Within r2SCAN+rVV10, chalcopyrite InGaSb$_2$ is found to have a nearest neighbours (Ga–Sb) of 2.65 Å and a nearest neighbours (In–Sb) of 2.82 Å.

Within r²SCAN, CuZn5 (Pmma) is found to have an electrons per atom (filled shells, Cu 3d) of 9.8, a band centre from the Fermi level (filled shells, Cu 3d) of -3.46 eV, an electrons per atom (filled shells, Zn 3d) of 10 and a band centre from the Fermi level (filled shells, Zn 3d) of -8.06 eV.

Within r²SCAN, Fe$_8$Ni (I4/mmm, No. 139) is found to have a bulk modulus of 185 GPa.

Mn$_5$Co$_6$As (Immm, No. 71) was studied in r²SCAN, where its states at the Fermi level per eV per atom of its element (Mn 3d) equals 0.59, its states at the Fermi level per eV per atom of its element (Co 3d) equals 0.55, its states at the Fermi level per eV per atom of its element (As 4s) equals 0.040 and its states at the Fermi level per eV per atom of its element (As 4p) equals 0.12.

Within r²SCAN, MgTiSiO$_5$ (Cc, No. 9) is found to have a field gradient Vzz (Mg) of -2.56 ×10²¹ V/m², a field gradient's asymmetry (Mg) of 0.26, a quadrupole coupling size (Mg) of 12.3 MHz, a highest NQR line (Mg) of 3.65 MHz, a field gradient Vzz (Ti) of -5.88 ×10²¹ V/m² and a field gradient's asymmetry (Ti) of 0.80.

NaTh$_2$P$_3$ (Immm, No. 71) was studied in r2SCAN+rVV10 shifted to the HSE06 gap, where its refractive index at long wavelengths equals 3.44, its electronic permittivity equals 11.9, its refractive index at 589 nm equals 3.82, its birefringence at long wavelengths equals 0.241, its birefringence at 589 nm equals 0.610 and its onset of direct absorption at 1 per μm equals 1.16 eV.

Mg$_2$FeSbO$_6$ (R3, No. 146) was studied in r2SCAN+U, where its electrons per atom (filled shells, O 2p) equals 5.2 and its band centre from the valence band top (filled shells, O 2p) equals -2.29 eV.

Within r2SCAN+SOC, MgCd$_2$O$_3$ (P$\bar{3}$m1, No. 164) is found to have a valence spin splitting of 0.00 meV, a valence spin splitting coefficient α of 0.00 eV Å, a conduction spin splitting of 0.00 meV and a conduction spin splitting coefficient α of 0.00 eV Å.